hydroxylated hexagonal La2O3(0001), with 10.0 OH per nm², surface O atom (bonded to H and 2 La, and to Ta of the adsorbate; donating an H bond to O; level with the adsorbate-free surface's top heavy atom) beside the adsorbed product of the step O-H* + Ta(NtBu)(NEt2)3 → O-Ta(NtBu)(NEt2)2* + HNEt2, coverage 0.83 per nm²
functional: PBEsol ΔSCF on r2SCAN+rVV10 geometries
remark: its lab check passed, but had no case like this; one of several forms of this termination; the surface is metastable, as it has a lower form; the substrate's O line converged slowly; the product may have lower forms; a little less sure, as it converged slowly
oxygen 1s core-electron binding energy shift (ΔCEBE) from the same level in the substrate: 2.20 eV